DFT results

Within PBE0-D3(BJ), gaseous BiCl2(NEt2) is found to have a shortest Bi-Cl distance (centre to ligand) of 2.444 Å, a longest Bi-Cl distance (centre to ligand) of 2.481 Å, a Bi-N distance (centre to ligand) of 2.107 Å, an intrinsic atomic orbital charge on the central Bi of 1.12 e and a Bader charge on the central Bi of 1.53 e.